HSE12s gives PNO (space group Cc) (+1.5% biaxial strain in the (001) plane) a calculated smallest valence-to-conduction band gap at the same k-point of 7.425 eV.